hybrid DFT (HSE06) gives MgLu2CoO6 in R-3 a magnetic moment of 0.1 μB per atom.
LAK predicts that PtCo4Hf in F-43m, No. 216 has a magnetic moment of 1.2 μB per atom.
BEEF-vdW predicts that PbMn10Si in C2/m, No. 12 has a magnetic moment of 2.8 μB per atom.
DFT (PBEsol) predicts that CrZnF6 in R-3, No. 148 (-1.2% strain applied along the [0001] axis) has a magnetic moment of 0.2 μB per atom.
PBEsol+U gives VMgCl6 in R-3, No. 148 (in the unit cell of MgCrCl6) a magnetic moment of 0.1 μB per atom.
AM05 gives RuLaBa2O6 in P-1, No. 2 (pressure: 4 GPa) (remark: not the ground state) a magnetic moment of 0.3 μB per atom.
hybrid DFT (HSE06) gives defect chalcopyrite Ga2MnS4 ((001) in-plane biaxial strain of -1.5%) a magnetic moment of 0.7 μB per atom.
HISS predicts that CaMn2P2 in P-3m1 (+0.75% uniaxial strain along [0001]) has a magnetic moment of 2.0 μB per atom.
rSCAN gives ZrCrCN in R3m, No. 160 (remark: not the ground state) a magnetic moment of 0.7 μB per atom.
DFT-LDA gives CoLi2Sr2O2S2 in I4/mmm, No. 139 (+0.75% strain applied along the [001] axis) a magnetic moment of 0.2 μB per atom.
PBEsol+U predicts that NiSiO3 in R-3, No. 148 has a magnetic moment of 0.4 μB per atom.
AM05 gives Mn6SSe2Te3 in Pm (remark: not the ground state) a magnetic moment of 2.5 μB per atom.